[DFT (r2SCAN)] In3PAs2 (space group Pm): atomic volume = 27.5 A^3/atom
[optB88-vdW] BiSb3Se4Te2 (space group Cm), Cl_Se center (site 2 of 4), 1 in every 12 substituted (remark: doubtful: it includes the strain energy of another functional's geometry): substitution energy = -0.43 eV
[BEEF-vdW] Ba4LaO12Sn3 (space group Im-3m), neutral V_Ba center, 40-site supercell, all Δμ = 0 relative to the elemental phases (remark: doubtful: it includes the strain energy of another functional's geometry): formation energy = 8.45 eV
[HSE12] CdZn2STe2 (space group P3m1): m_e* = 0.16 mₑ
[DFT (r2SCAN)] Ni2Si4Zr3 (space group C2/m): atomic volume = 15.3 A^3/atom
[DFT (r2SCAN)] ordered Sc0.4In0.4Al0.2N (space group R-3m), Ti_Sc center, 1 in every 8 substituted: length of lattice vector a = 3.165 Å, c lattice constant = 38.58 Å, average of the 6 shortest interatomic distances from the doping site = 2.175 Å, change in average atomic volume = -0.817 %
[DFT (r2SCAN)] ordered Zr0.5Ti0.5NiGe(11-20) surface (space group R3m), film thickness 4.0 Å: nearest-neighbor distance averaged over all atoms = 2.323 Å, vertical distance between the film's topmost and bottommost nuclei = 2.072 Å, smallest interatomic separation = 2.204 Å
[DFT (r2SCAN)] Br5ClRb2W (space group I4mm), Se_Br center (site 1 of 2), 1 in every 20 substituted: N(E) within ~0.4 eV of E_F = 0.712 states/eV per atom
[DFT (PBEsol)] Au6MgPd (space group I4/mmm): elastic stiffness coefficient c33 = 182.2 GPa, elastic stiffness coefficient c44 = 36.16 GPa, ν (Hill average) = 0.410, polycrystalline longitudinal sound velocity = 3.472 km s⁻¹, transverse elastic wave velocity in the polycrystal = 1.355 km s⁻¹, Θ_D (elastic) = 179.4 K
[mBEEF] BrPZn2 (space group I-42d): computed band gap = 2.56 eV
[hybrid DFT (HSE06)] AgAuS2(010) surface (space group C2/m), film thickness 3.6 Å: E_vac − E_F = 6.07 eV
[PET-OMat-S (machine-learned potential)] Se4Ta3 (space group P63/m): atomic volume = 22.0 A^3/atom